DFT results

transition-state theory on optB88-vdW//r²SCAN+rVV10 gives the reaction Mo(CO)6 → MoC6O6* (in which its C bonds to the surface's O) on bare amorphous HfO2 substrate (lateral cell area 1.19 nm², under 10 Pa of gas) (remark: r2SCAN+rVV10 missed its lab check on sticking probabilities; one patch of a glass that a learned potential made; the product can fall back, so it assumes a further step that takes 1 s) a log10(r_net / s⁻¹) per site at 150 °C, competing reactions neglected of -2.7, a log10(r_net / s⁻¹) per site at 250 °C, competing reactions neglected of -5.1, a log10(r_net / s⁻¹) per site at 350 °C, competing reactions neglected of -6.6 and a log10(r_net / s⁻¹) per site at 450 °C, competing reactions neglected of -7.7.
transition-state theory on optB88-vdW//r²SCAN+rVV10 predicts that the reaction [C6H5O]* + MoCl5 → Cl* + [C6H5O]MoCl4 at a full inhibitor layer of phenol (bound by phenol → C6H5O* + H*; 1.7 per nm²), less one molecule per cell, on a-Si3N4 with 4.3 NH2/nm² and 4.3 NH/nm² (lateral cell area 1.16 nm², under 10 Pa of gas) (remark: not checked against measurements; from a constrained structure, not a true saddle; its edge-sharing tetrahedra may be unusually reactive; its electronic state is in doubt; one patch of a glass that a learned potential made; the slab has a lower form; with estimated vibrations) has a log10(r_net / s⁻¹) per site at 250 °C, competing reactions neglected of -9.5, a log10(r_net / s⁻¹) per site at 400 °C, competing reactions neglected of -7.3 and a log10(r_net / s⁻¹) per site at 550 °C, competing reactions neglected of -6.3.
transition-state theory on rev-vdW-DF2//r²SCAN+rVV10 gives the reaction C8H10N* + H2O → PhNMe2 + OH* at a full inhibitor layer of N,N-dimethylaniline (bound by PhNMe2 → C8H10N* + ½ H2; 1.9 per nm²) on clean Ru(0001) (lateral cell area 1.57 nm², under 10 Pa of gas) (remark: r2SCAN+rVV10 missed its lab check on layers' densities and losses; a higher saddle may lie on the way; the loss may only thin the layer) a log10(r_net / s⁻¹) per site at 150 °C, competing reactions neglected of -7.6, a log10(r_net / s⁻¹) per site at 250 °C, competing reactions neglected of -5.8, a log10(r_net / s⁻¹) per site at 350 °C, competing reactions neglected of -4.8 and a log10(r_net / s⁻¹) per site at 450 °C, competing reactions neglected of -4.0.
transition-state theory on r²SCAN+rVV10 gives the reaction [C4H9S]* + Al(iBu)3 → iBu* + [C4H9S]Al(iBu)2 (Al(iBu)3 = triisobutylaluminium) at a full inhibitor layer of butanethiol (bound by BuSH → C4H9S* + ½ H2; 5.9 per nm²), less one molecule per cell, on clean Mo(110) (lateral cell area 1.54 nm², under 10 Pa of gas) (remark: not checked against measurements; a structure isn't fully relaxed; from a constrained structure, not a true saddle; the final products' energy is unknown; with estimated vibrations) a log10(r_net / s⁻¹) per site at 150 °C, competing reactions neglected of -44.1, a log10(r_net / s⁻¹) per site at 250 °C, competing reactions neglected of -36.4 and a log10(r_net / s⁻¹) per site at 350 °C, competing reactions neglected of -31.1.
transition-state theory on r²SCAN+rVV10 predicts that the reaction HfCl4 → HfCl3* + Cl* at a full inhibitor layer of octylphosphonic acid (bound by OctPO3H2 → PC8H18O3* + ½ H2; 5.4 per nm²), less one molecule per cell, on clean W(110) (lateral cell area 1.48 nm², under 10 Pa of gas) (remark: not checked against measurements; a structure isn't fully relaxed; an upper limit; from a constrained structure, not a true saddle; the final products' energy is unknown; the reference layer relaxed to a lower form; the top may be a constrained point on the way into the layer; the true top may be higher; with estimated vibrations) has a log10(r_net / s⁻¹) per site at 150 °C, competing reactions neglected of -19.3, a log10(r_net / s⁻¹) per site at 250 °C, competing reactions neglected of -15.8 and a log10(r_net / s⁻¹) per site at 350 °C, competing reactions neglected of -13.4.
transition-state theory on HSE06-D3(BJ)//r²SCAN+rVV10 predicts that the reaction [C10H22Si]H* + RuO4 → [C10H22Si]ORuO2(OH)* at a full inhibitor layer of (dimethylamino)dimethyl(octyl)silane (bound by SiMe2(nOct)(NMe2) + H* → SiC10H23* + C2H7N; 2.8 per nm²) on a-SiO2 slab with 4.1 surface OH per nm² (lateral cell area 1.45 nm², under 10 Pa of gas) (remark: not checked against measurements; its electronic state is in doubt; one patch of a glass that a learned potential made; the reference layer relaxed to a lower form; the slab has a lower form; with estimated vibrations) has a log10(r_net / s⁻¹) per site at 150 °C, competing reactions neglected of -3.9, a log10(r_net / s⁻¹) per site at 250 °C, competing reactions neglected of -3.0 and a log10(r_net / s⁻¹) per site at 350 °C, competing reactions neglected of -2.3.
transition-state theory on r²SCAN+rVV10 gives the reaction HfCl4 → HfCl4 (which only trades Cl with the surface, and is left with no bond to it) on Cu(100) + ½ ML Cl (4-fold hollow, c(2×2)) (lateral cell area 1.01 nm², under 10 Pa of gas) (remark: this method missed its lab check on sticking probabilities; a product has no bond to the surface, and might desorb; the product can fall back, so it assumes a further step that takes 1 s) a log10(r_net / s⁻¹) per site at 150 °C, competing reactions neglected of -9.2, a log10(r_net / s⁻¹) per site at 250 °C, competing reactions neglected of -8.8, a log10(r_net / s⁻¹) per site at 350 °C, competing reactions neglected of -9.3 and a log10(r_net / s⁻¹) per site at 450 °C, competing reactions neglected of -9.6.
transition-state theory on optB88-vdW//r²SCAN+rVV10 gives the reaction [C6H7N]* + HfCl4 → [C6H7N]·HfCl4 at a full inhibitor layer of aniline (bound by aniline → aniline*; 0.9 per nm²) on amorphous Al2O3 with 7.2 F per nm² (1.11 nm² cell, gas at 10 Pa) (remark: not checked against measurements; no saddle was found; one patch of a glass that a learned potential made; the products lie above the transition state; the slab has a lower form; with estimated vibrations) a log10(r_net / s⁻¹) per site at 150 °C, competing reactions neglected of -10.9, a log10(r_net / s⁻¹) per site at 250 °C, competing reactions neglected of -6.6 and a log10(r_net / s⁻¹) per site at 350 °C, competing reactions neglected of -4.7.
transition-state theory on r²SCAN+rVV10 gives the reaction [C7H6O]* + Mo(CO)6 → [C7H6O]Mo(CO)5* + CO at a full inhibitor layer of benzaldehyde (bound by benzaldehyde → benzaldehyde*; 2.2 per nm²), less one molecule per cell, on clean TiN(100) (lateral cell area 1.78 nm², under 10 Pa of gas) (remark: not checked against measurements; its electronic state is in doubt; with estimated vibrations) a log10(r_net / s⁻¹) per site at 150 °C, competing reactions neglected of 4.0, a log10(r_net / s⁻¹) per site at 250 °C, competing reactions neglected of 3.6 and a log10(r_net / s⁻¹) per site at 350 °C, competing reactions neglected of 3.0.
transition-state theory on optB88-vdW//r²SCAN+rVV10 gives the reaction [C5H4N]H* + Ru(EtCp)2 → [C5H4N]Ru(EtCp)* + EtCpH (Ru(EtCp)2 = bis(ethylcyclopentadienyl)ruthenium) at a full inhibitor layer of pyridine (bound by pyridine → C5H4N* + H*; 2.0 per nm²), less one molecule per cell, on a-MoO3 with 4.1 OH/nm² (Mo native oxide model) (lateral cell area 1.46 nm², under 10 Pa of gas) (remark: not checked against measurements; a structure isn't fully relaxed; from a constrained structure, not a true saddle; one patch of a glass that a learned potential made; the separated products may be too high; with estimated vibrations) a log10(r_net / s⁻¹) per site at 150 °C, competing reactions neglected of -24.0, a log10(r_net / s⁻¹) per site at 250 °C, competing reactions neglected of -19.6 and a log10(r_net / s⁻¹) per site at 350 °C, competing reactions neglected of -16.6.